First-principles data

Compound	System	Method	Remark	Result
the reaction RhCl(CO)2* → RhCl(CO)* + CO* on Si-terminated MnP-type RhSi(011) (axes b < a < c) precovered with 7.6 CH3 per nm²	1.58 nm² cell	optB88-vdW//rev-vdW-DF2	the same calculation in rev-vdW-DF2 missed its lab check on clean surfaces' barriers; the surface itself rearranges; the layer rearranges into a higher form than its reference, and a lower one may exist; the search may have missed a lower arrangement of the layer; the barrier may be far too high, as the top wasn't joined to the reactant; no saddle, as the path falls straight to the products	ΔE_max of the proposed path vs. adsorbed reactant 0.42 eV
theta-aluminium oxide	C_O-V_O associate, in the energetically most favorable arrangement on its migration route	r2SCAN meta-GGA	a rival form or path lies close; not checked against measurements	minimum principal component of the elastic dipole tensor, charge state -2, Fermi level at the valence band maximum (positive for expansion) 7.0 eV; median eigenvalue of Pij for q = -2 and EF = Ev (positive = lattice expansion) 9.4 eV; highest principal component of the elastic dipole tensor, P_max (charge state -2, Fermi level at the valence band maximum, positive for expansion of the host) 15.6 eV
β-Si3N4(0001) with 6.0 F and 6.0 NH per nm²	Cl atom (bonded to Ta; Cl-Ta 2.24 Å) of intact adsorbed TaCl5, coverage 0.67 per nm²	HSE06 ΔSCF on r2SCAN+rVV10 geometries	not checked against measurements	EB(Cl 2p3/2) minus mean EB of the 5 Cl bonded to Ta in gaseous TaCl5 -0.39 eV
alpha-cristobalite SiO2 (101) surface, single silanol coverage 4.9 /nm²	reaction O-Fe(C5H5)* + H2 → O-FeH* + CpH (co-reactant's ligand exchange; following O-H* + FeCp2 → O-Fe(C5H5)* + CpH; the grafted Fe is bonded to one O and one OH of the surface), 1.63 nm² slab cell	rev-vdW-DF2//r2SCAN+rVV10	not checked against measurements	adsorption energy before reaction (negative if bound) -0.02 eV; reaction energy from separated reactants to separated products 1.26 eV; product-complex energy relative to the separated reactants (products adsorbed, not yet desorbed) 0.24 eV; product desorption energy 1.02 eV
SiO2/4H-SiC (polar faces)	added C atom (bonded to 1 C at 1.37 Å and 2 Si at 1.77 to 1.79 Å; 6.8 Å into the 4H-SiC from the interface at the Si face (0001) of 4H-SiC) at interstitial C (charge 0; spin moment 2 μB; 6.8 Å into the 4H-SiC from the interface at the Si face (0001) of 4H-SiC) in a stack	HSE06 ΔSCF	atoms' shifts narrowly missed their lab check; one small model of the interface; the mean of any spin-split line	C 1s BE shift (reference: mean peak position inside defect-free 4H-SiC) -0.38 eV
three-coordinated Si defect (2 × Si, 1 × O neighbors) near the interface of Si(001) with Al2O3	0.6 Å into the Si from interface 2, the lower (001) face of Si against Al2O3, total charge 0, reaction: Si-H + H2O → Si-OH + H2	r2SCAN+rVV10	one path at one site in one model; not checked against measurements	forward reaction barrier 1.32 eV; Ea,rev 1.46 eV; energy of reaction (final minus initial state) -0.14 eV
an intermediate of the gas-phase ligand exchange Ta(N(CH3)2)5 + SiH2Cl2 → Ta(N(CH3)2)4Cl + SiH2ClN(CH3)2	singlet, with both the old and the new bonds	r2SCAN-D4//ωB97X-D3(BJ)	not checked against measurements	relative enthalpy ΔH at 298 K (isolated reactants taken as zero) -12.6 kJ/mol
tetragonal P42/nmc Hf0.5Zr0.5O2 with La and W substituting 6.25% and 3.12% of the cations, respectively	fully relaxed, single Zr15Hf14La2WO64 SQS	r2SCAN+rVV10	not checked against measurements	Hill bulk modulus, BH 195 GPa; isotropic aggregate shear modulus, (GV + GR)/2 53 GPa